First-principles data

cubic Si (Fd-3m, cubic), Sb_Si at a 60-degree perfect dislocation, Burgers vector 1/2⟨110⟩, line along ⟨110⟩, glide plane (111), core structure: glide set, with a 5/7 ring and its core atoms paired along the line, one defect per 15.4 Å of line by r²SCAN (remark: this method missed its lab check; the clean dislocation would itself be charged) -> defect–dislocation binding energy for q = +1, positive for attraction 0.50 eV